compound; symmetry; theory; remark; result
BaPd₄Pt; Cmmm, No. 65; r²SCAN; -; "shear modulus 47.9 GPa; Young's modulus E 127 GPa; Poisson's coefficient ν 0.33; D_calc 10.9 g/cm^3; incompressibility K 120 GPa; universal anisotropy index A^U 0.23"
La5Ag3; P4/mmm; r²SCAN; -; total magnetic moment per atom 0.00 μB/atom
Ti6AgBi2; P-62m; r²SCAN; -; largest on-site spin moment (sphere-integrated) 0.49 μB
Mg₂NiSi; P6₃/mmc, No. 194; r²SCAN; -; "3d-projected electron count per Ni site in the occupied bands 9.0; occupied Ni 3d band center relative to the Fermi level -2.58 eV; 3p-projected electron count per Si site in the occupied bands 3.9; occupied Si 3p band center relative to the Fermi level -3.70 eV"
Ca₂FeNi₃P₄; P4̄m2, No. 115; r²SCAN; -; "C11 190 GPa; C12 66.7 GPa; C13 82.8 GPa; C33 185 GPa; C44 69.2 GPa; C66 45.9 GPa"
C8H8Br2; P21/c; r2SCAN + SOC; -; r²SCAN energy gap with spin-orbit interaction 3.84 eV
Ni₄Zn; I4/m, No. 87; r²SCAN; -; "shear modulus 84.9 GPa; Young's modulus E 223 GPa; Poisson's coefficient ν 0.31; D_calc 9.13 g/cm^3; incompressibility K 196 GPa; universal anisotropy index A^U 1.1"
Ba₆RhPtAu; P3̄1c, No. 163; r²SCAN; -; "mean Bader effective charge QB of Ba 0.90 e; mean Bader effective charge QB of Rh -1.90 e; mean Bader effective charge QB of Pt -1.78 e; mean Bader effective charge QB of Au -1.56 e"
MoPd3Pt4; I4/mmm; r²SCAN; -; site-resolved magnetic moment (Mo) 0.39 μB
C12H11Cl2HgNOS; P-1; HSE06; -; "calculated Eg^dir 3.69 eV; calculated Eg (with SOC) 3.63 eV; calculated lowest direct bandgap including spin-orbit interaction 3.69 eV"
MnAl₂Te₄; P4̄2m, No. 111; r2SCAN+rVV10; -; average spin moment ms per Mn site including the moments it induces 5 μB
CsRbFeCl₄; P1̄, No. 2; r2SCAN+U+rVV10; -; "5p-projected electron count per Cs site in the occupied bands 6.0; occupied Cs 5p band center relative to the valence band maximum -7.41 eV; 4p-projected electron count per Rb site in the occupied bands 6.0; occupied Rb 4p band center relative to the valence band maximum -10.00 eV; 3d-projected electron count per Fe site in the occupied bands 6.2; occupied Fe 3d band center relative to the valence band maximum -3.67 eV"
ScHf₂P; Cmcm, No. 63; r²SCAN; -; volume per atom 19.6 Å3/atom
La₂NiCu₃Sn₄; P4̄m2, No. 115; r²SCAN; -; calculated Eg (with SOC) 0.00 eV
Cs4Na2BiAs; P-6m2; r2SCAN+rVV10; -; calculated energy gap 0.53 eV
Bi₄O₅I₂; P2₁, No. 4; r²SCAN; -; effective mass of electrons 0.68 m_0
Cs₃Ag₂YF₉; P3̄m1, No. 164; r²SCAN; -; "Y–F nearest-neighbor distance 2.17 Å; Ag–F nearest-neighbor distance 2.26 Å; Cs–F nearest-neighbor distance 3.07 Å"
Zr2RuGe2; C2/m; r²SCAN; -; "mean Zr Bader volume 15.4 Å^3; mean Ru Bader volume 19.1 Å^3; mean Ge Bader volume 19.6 Å^3"
CaPaWO₆; P3̄1c, No. 163; r²SCAN; -; "W–O nearest-neighbor distance 1.97 Å; Pa–O nearest-neighbor distance 2.19 Å; Ca–O nearest-neighbor distance 2.41 Å"
BaAu₂SnSi; P4/nmm, No. 129; r²SCAN; -; "5p-projected electron count per Sn site in the occupied bands 2.9; occupied Sn 5p band center relative to the Fermi level -3.00 eV; 3p-projected electron count per Si site in the occupied bands 3.3; occupied Si 3p band center relative to the Fermi level -3.15 eV"
CaN; C2/m, No. 12; r²SCAN; -; C46 -3.3 GPa
La2NiRu2; Immm; r²SCAN; -; "mean La Bader volume 22.2 Å^3; mean Ni Bader volume 17.7 Å^3; mean Ru Bader volume 21.6 Å^3"
Ho₇Au₂Te₂; C2/m, No. 12; r²SCAN; 4f levels left out; calculated Eg (with SOC) 0.00 eV
Y5ScP6; C2/m; r²SCAN; -; "Sc–P nearest-neighbor distance 2.75 Å; Y–P nearest-neighbor distance 2.81 Å"